Calculated properties

[Ge(H3SiO4)(OH)4]⁻ anion in water, trigonal bipyramidal, singlet, ligand bound by 1 O, protonated at O ×3; ligand, in any protonation state: silicate by ωB97M-V/SMD//B3LYP-D4 with no outer waters -> Wiberg bond order from Ge to the ligand's O 0.54, lowest Wiberg bond order from Ge to hydroxide 0.60, highest Wiberg bond order from Ge to hydroxide 0.71